Simulation summary

According to r2SCAN meta-GGA, the (100) surface of cubic Ta₃Co₄Be₇B [Fm3̄m] (spin-restricted) has a specific surface energy of 2.92 J m⁻².

At the r2SCAN meta-GGA level, the (310) surface of MgRe2N4 [Pbcn] shows a specific surface energy of 2.06 J m⁻².

At the r2SCAN meta-GGA level, the (011) surface of Co9Ge2Si [Immm] shows a specific surface energy of 2.02 J m⁻².

At the r2SCAN meta-GGA level, the (101̄2) surface of trigonal Ho₂ScHfRe₆Os₂ [P3m1] shows a specific surface energy of 2.63 J m⁻².

According to r2SCAN meta-GGA, the (0001) surface of hexagonal Hf₃C₂S [P6₃/mmc] has a specific surface energy of 1.54 J m⁻².

According to r2SCAN meta-GGA, the (100) surface of orthorhombic Ba₂Y₃Ge₄ [Pnma] has a specific surface energy of 0.76 J m⁻².

At the r2SCAN meta-GGA level, the (101̄4) surface of rhombohedral NaScSe₂ [R3̄m] shows a specific surface energy of 0.40 J m⁻².

According to r2SCAN meta-GGA, the (111) surface of Cs2HfW3O12 [P4332] (remark: perhaps lowered by a distortion) has a specific surface energy of 1.08 J m⁻².

At the r2SCAN meta-GGA level, the (112) surface of tetragonal Na₆WSiS₈ [I4̄] shows a specific surface energy of 0.25 J m⁻².

At the r2SCAN meta-GGA level, the (121) surface of orthorhombic Pb₂As₂O₇ [Imma] shows a specific surface energy of 0.06 J m⁻².

At the r2SCAN meta-GGA level, the (10-11) surface of Sc2ON [P63/mmc] shows a specific surface energy of 1.72 J m⁻².

According to r²SCAN+rVV10, the (0001) surface of hexagonal La₅Sn₃Se [P6₃/mcm] has a specific surface energy of 1.02 J m⁻².

At the r2SCAN meta-GGA level, the (102) surface of tetragonal Rh₂InGa [P4/mmm] shows a specific surface energy of 1.32 J m⁻².

At the r2SCAN meta-GGA level, the (111) surface of KMoO3 [Cmmm] (remark: perhaps lowered by a distortion) shows a specific surface energy of 0.35 J m⁻².

According to r2SCAN meta-GGA, the (112̄0) surface of hexagonal YCo₄B [P6/mmm] has a specific surface energy of 2.21 J m⁻².

At the r2SCAN meta-GGA level, the (0001) surface of hexagonal BaPbSi₃O₉ [P6̄c2] shows a specific surface energy of 1.05 J m⁻².

According to r2SCAN meta-GGA, the (010) surface of MgGaAlO4 [Imma] has a specific surface energy of 1.84 J m⁻².

At the r2SCAN meta-GGA level, the (100) surface of cubic TiNb₁₅Co₁₆Ge₁₂Si₄ [I4̄3m] (spin-restricted) shows a specific surface energy of 2.64 J m⁻².

According to r²SCAN+rVV10, the (0001) surface of YPdTe2 [P-3m1] has a specific surface energy of 0.13 J m⁻².

At the r²SCAN+rVV10 level, the (001) surface of orthorhombic Ni₃P [Pnma] (spin-restricted) shows a specific surface energy of 2.15 J m⁻².

At the r2SCAN meta-GGA level, the (211) surface of GdGa15As16 [I-43m] (remark: may be polar) shows a specific surface energy of 0.90 J m⁻².

According to r2SCAN meta-GGA, the (001) surface of tetragonal Pt₂CuAl [P4/mmm] has a specific surface energy of 1.70 J m⁻².

At the r²SCAN+U level, the (112̄0) surface of wurtzite BeO shows a specific surface energy of 1.62 J m⁻².

At the r2SCAN meta-GGA level, the (131) surface of monoclinic Sc₂Hf₃P₆ [C2/m] shows a specific surface energy of 0.86 J m⁻².

According to r²SCAN+rVV10, the (001) surface of monoclinic PdTeO₃ [P2₁/m] has a specific surface energy of 0.39 J m⁻².

At the r²SCAN+rVV10 level, the (101) surface of monoclinic Ag₂Pd₇F₁₈ [P2₁/c] shows a specific surface energy of 0.98 J m⁻².

According to r2SCAN meta-GGA, the (0001) surface of hexagonal Sr₂Th₃Ge₃C [P6₃/mcm] (another cut of the same face) has a specific surface energy of 0.98 J m⁻².

According to r2SCAN meta-GGA, the (103) surface of MgCdSn2As4 [I-4] has a specific surface energy of 0.69 J m⁻².

At the r²SCAN+U level, the (100) surface of cubic Cu₃Hf₂Ta₂O₁₂ [Pn3̄] (remark: may be polar) shows a specific surface energy of 1.46 J m⁻².

According to r²SCAN+U+rVV10, the (100) surface of monoclinic SrO₂ [P2/c] has a specific surface energy of 0.58 J m⁻².

At the r2SCAN meta-GGA level, the (120) surface of Y3BiO7 [P-1] shows a specific surface energy of 1.08 J m⁻².

According to r2SCAN meta-GGA, the (100) surface of cubic BaZrO3 [Pm-3m] has a specific surface energy of 1.18 J m⁻².